Calculated properties

According to RPBE, zinc diffusion along the Σ5 (310)[001] symmetric tilt grain boundary in fcc rhodium (remark: the same calculation in r2SCAN missed its lab check) has a vacancy-mediated migration barrier of substitutional Zn on Rh sites along [001], as an Zn–vacancy pair of 0.88 eV, a vacancy-mediated migration barrier of substitutional Zn on Rh sites along [1-30], as an Zn–vacancy pair of 0.88 eV and a zinc interstitial or interstitialcy migration barrier in the [001] direction of 1.38 eV.